Calculated properties

With ωB97X-D3(BJ), we obtain for gaseous CH2FBr⁺ (doublet, cation of: bromofluoromethane) a θ(H–C–H) of 114 °.
With CCSD(T)//ωB97X-D3(BJ), we obtain for gaseous CoF2(NH2) (name: amidodifluorocobalt) (remark: not checked against measurements; a structure keeps a stray imaginary mode) an adiabatic electron affinity (EA_a) of 2.81 eV.